{"compound": "low-density a-InGaZnO4 model with ρ = 5.24 g·cm⁻³", "system": "O atom (bonded to 1 In, 1 Ga and 2 Zn; 3.99 Å from the defect) at interstitial H (charge -1; as a hydroxyl; nearest metals Zn at 2.5 Å, In at 2.7 Å, Zn at 2.7 Å, Ga at 3.0 Å and Zn at 3.2 Å)", "method": "r2SCAN meta-GGA", "remark": "such values missed their lab check; a learned potential made the glass; metals trap two of the electrons, and in HSE06 such forms are almost never as stable as charge +1; includes a lasting rearrangement of the glass", "C_Q(¹⁷O) [MHz]": 2.00, "electric field gradient asymmetry parameter": 0.31}